With HSE06 ΔSCF on r2SCAN+rVV10 geometries, we obtain for a C atom (in C6H18N3V; bonded to 3 H and N; one of 6 alike) of the adsorbed product of the step Si-H* + V(NMe2)4 → Si-V(NMe2)3* + HNMe2 on Si(100)-(2×1):H with H–Si–Si–H dimers (adsorbate coverage of 0.85 per nm²) (remark: not checked against measurements; the product may have lower forms) a C 1s chemical shift referenced to the carbon atom bonded to 4 H in the free CH4 molecule of -0.24 eV.

Calculations on a F–Hf defect pair (F(O)–Hf(Zr)) in monoclinic zirconia (charge 0, spin 1/2, on the O site with 3 Zr at a mean 2.09 Å, about C1 symmetry, nucleus: Zr with 7 O at 2.07 to 2.26 Å, 3.39 Å from the atom with the most spin) with r2SCAN on HSE06 geometries (remark: not checked against measurements) yield a ⁹¹Zr quadrupole coupling constant C_Q of -27.2 MHz.

Calculations on an O atom (bonded to 4 Zn; 3.59 Å from the defect) at interstitial H (charge +1; as a hydroxyl; nearest metals Zn at 2.2 Å, Zn at 2.4 Å, Zn at 2.4 Å, Zn at 2.7 Å and In at 2.7 Å) in amorphous In-Zn oxide (In:Zn = 1:5) with HSE06 on r2SCAN geometries (remark: such values missed their lab check; a learned potential made the glass; includes a lasting rearrangement of the glass) yield a ¹⁷O quadrupolar coupling constant C_Q of 2.92 MHz.

Calculations on a single Pt adatom on uncoated InP(110) (incl. any reaction with the surface) with r2SCAN+rVV10 (remark: this method missed its lab check; an atom lies within the surface; it reacts with the surface, and a lower structure may well be missing) yield a −E_ads, relative to the free atom (positive for stable adsorption) of 5.65 eV.